First-principles data

Crystal, Space group, Theory, k_film(365 nm), Film refractive index at 365 nm
ilmenite-type LiAsO3, R-3, "r²SCAN with the gap of HSE06, with independent particles", 0.00, 1.87
Cu₄Sc₃Si₄, Immm, "r²SCAN, with independent particles", 2.69, 2.59
N₄Sc₅, I4/m, "r²SCAN, with independent particles", 1.06, 2.84
Bi₃TeY₄, I4/mmm, "r²SCAN, with independent particles", 1.96, 2.98
HfPd₆Ta, P6₃/mmc, "r²SCAN, with independent particles", 3.56, 2.95
orthorhombic N₅Ta₃, -, "r²SCAN with the gap of HSE06, with independent particles", 0.73, 3.76
La₂O₉Si₃, P6₃/m, "r²SCAN with the gap of HSE06, with independent particles", 0.00, 1.73
Au₃Ga₂Y, C2/m, "r²SCAN, with independent particles", 2.61, 1.83
CoK₂O₂, P2₁/c, "r²SCAN+U with the gap of HSE06, with independent particles", 0.00, 1.90
AgGaTe2, I-42d, "r²SCAN with the gap of HSE06, with independent particles", 1.18, 3.03
ordered In₀.₂₅Al₀.₇₅N, Cm, "r²SCAN with the gap of HSE06, with independent particles", 0.00, 2.31
Hf4GaN2, P63/mmc, "r²SCAN, with independent particles", 2.59, 2.18
Ge₂Zr, Cmcm, "r²SCAN, with independent particles", 3.07, 3.08
AsSn₂Ti₆, P6̄2m, "r²SCAN, with independent particles", 2.39, 1.98
CoTe2, P-3m1, "r²SCAN+rVV10, with independent particles", 2.14, 2.42
AgCdSb, F-43m, "r²SCAN, with independent particles", 3.27, 1.83
GeSc₄Te₃, Cmmm, "r²SCAN, with independent particles", 1.49, 2.93
BiOS, I4/mmm, "r²SCAN+rVV10 with the gap of HSE06, with independent particles", 0.50, 2.94
YCuAl, P-62m, "r²SCAN, with independent particles", 2.60, 2.13
HgHo₆Se₄, Cmcm, "r²SCAN, with independent particles", 1.38, 1.95
ζ-Mn₂N, -, "r²SCAN, with independent particles", 2.24, 2.35
MgPt7, Fm-3m, "r²SCAN+rVV10, with independent particles", 2.79, 1.57
Ge₆N₄O₉Sr₃, P3, "r²SCAN with the gap of HSE06, with independent particles", 0.00, 1.89
Sc₅Sn₃, P6₃/mcm, "r²SCAN, with independent particles", 1.81, 2.39
Hf2Pd2Au, I4/mmm, "r²SCAN, with independent particles", 1.82, 3.25
Cs₂O₁₃V₅, I4mm, "r²SCAN+U with the gap of HSE06, with independent particles", 0.14, 1.84
Ga₂Mg₄Nd, P4₂/mnm, "r²SCAN, with independent particles", 3.25, 1.90
CoFe₇, Im3̄m, "r²SCAN, with independent particles", 2.88, 2.90
CuGd₃O₆, P1̄, "r²SCAN+U with the gap of HSE06, with independent particles", 0.81, 2.39
RhTe₂Th₃, C2/m, "r²SCAN+rVV10, with independent particles", 1.78, 3.33
Sm6RuO12, R-3, "r²SCAN with the gap of HSE06, with independent particles", 0.83, 1.93
GaSi₃Sr₄, Pmm2, "r²SCAN, with independent particles", 2.23, 2.51